Computed values

MgZnLa4N4 in Cmmm was studied in LAK, where its mean density of states in a window of roughly ±0.4 eV centred on E_F equals 0.311 states/eV per atom.
HfMoGe in Pnma was studied in AM05, where its mean density of states in a window of roughly ±0.4 eV centred on E_F equals 0.469 states/eV per atom.
Within DFT (r2SCAN), SnHf2Te3H6 in Cm, No. 8 is found to have a mean density of states in a window of roughly ±0.4 eV centred on E_F of 0.335 states/eV per atom.
Within HSE12, NiBa2SbO6 in Fm-3m, No. 225 is found to have a mean density of states in a window of roughly ±0.4 eV centred on E_F of 0.122 states/eV per atom.
Within SCAN, RuNb4 in R-3m, No. 166 is found to have a mean density of states in a window of roughly ±0.4 eV centred on E_F of 0.647 states/eV per atom.
Within vdW-DF3-opt1, Al4PtCuIr2 in C222, No. 21 is found to have a mean density of states in a window of roughly ±0.4 eV centred on E_F of 0.312 states/eV per atom.
LaLuScCd3 in I4/mmm was studied in N12, where its mean density of states in a window of roughly ±0.4 eV centred on E_F equals 1.012 states/eV per atom.
Ta4Ti2ZrHfGe4 in Amm2, No. 38 was studied in BEEF-vdW, where its mean density of states in a window of roughly ±0.4 eV centred on E_F equals 0.580 states/eV per atom.
NbTeSe4 in C2/c, No. 15 was studied in r2SCAN+D3(BJ), where its mean density of states in a window of roughly ±0.4 eV centred on E_F equals 0.483 states/eV per atom and its highest zone-center phonon frequency of the computed cell equals 266.2 1/cm.
In2CdAg3Pd3Pt3 in Cmm2, No. 35 was studied in DFT-LDA, where its mean density of states in a window of roughly ±0.4 eV centred on E_F equals 0.284 states/eV per atom.
Within LDA (VWN), Sc2BiS in C2/m is found to have a mean density of states in a window of roughly ±0.4 eV centred on E_F of 0.550 states/eV per atom.
ZnRu3SiGe in I4/mmm, No. 139 was studied in DFT-LDA, where its mean density of states in a window of roughly ±0.4 eV centred on E_F equals 0.612 states/eV per atom.
Within r2SCAN+SOC, Nb6C2ON3 in Cm, No. 8 (under biaxial strain of +1.2% in the (001) plane) is found to have a mean density of states in a window of roughly ±0.4 eV centred on E_F of 0.149 states/eV per atom, a strain energy per atom of 5.669 meV atom⁻¹ and an average in-plane stress (tensile positive) of 6.387 GPa.
Within GAM, Fe4Y2Si3Ge in Amm2, No. 38 is found to have a mean density of states in a window of roughly ±0.4 eV centred on E_F of 1.052 states/eV per atom and an excess enthalpy over a mechanical mixture of I4/mmm YFe2Ge2 and I4/mmm YFe2Si2 of 57.38 meV atom⁻¹.
Within DFT (PBEsol), Y6C3Se2S in C2/m, No. 12 (at p = 3 GPa) is found to have a mean density of states in a window of roughly ±0.4 eV centred on E_F of 0.157 states/eV per atom.
AgCuCa10 in I4/mmm, No. 139 (under biaxial strain of +2.4% in the (110) plane) was studied in rev-vdW-DF2, where its mean density of states in a window of roughly ±0.4 eV centred on E_F equals 1.102 states/eV per atom.